{"compound": "clean (110) surface of molybdenum", "system": "Mo(CO)6 adsorbed on a full inhibitor layer of HCOOH (bound by HCOOH → CHO2* + ½ H2; 7.2 per nm²), surface cell area 1.54 nm²", "method": "optB88-vdW//r²SCAN+rVV10", "remark": "not checked against measurements", "energy of molecular adsorption, with negative values meaning bound [eV]": -0.48}
{"compound": "a-Al₂O₃ with a surface OH coverage of 7.2 per nm²", "system": "3-hexyne adsorbed, surface cell area 1.11 nm²", "method": "ωB97M-V//r²SCAN+rVV10", "remark": "not checked against measurements; includes a surface proton's move; one patch of a glass that a learned potential made; the slab has a lower form", "energy of molecular adsorption, with negative values meaning bound [eV]": -0.85}